DFT results

compound; space group; functional; me* [m_0]
C10H11NO2S; P-1; r²SCAN+rVV10; 14.00
Ga2AsSe4; P4/nnc; r²SCAN+rVV10; 0.43
BiHfSbO6; P-31c; DFT (r2SCAN); 0.48
KBaYB6O12; R3; DFT (r2SCAN); 0.58
C20H8Br2O2; P2_1/c; r²SCAN+rVV10; 3.30
triclinic bismuth nickelate; -; r²SCAN+U; 1.70
BiPuCl6; R-3; r²SCAN+rVV10; 7.50
La3AgSiSe7; P6_3; DFT (r2SCAN); 1.10
C4H6AgN3O5; Pnma; r²SCAN+rVV10; 4.40
SrCu3O4; Cmmm; DFT (r2SCAN); 1.10
RaPb(SO4)2; Pmc2_1; DFT (r2SCAN); 1.00
KAg2BiCl6; R3; r²SCAN+rVV10; 1.40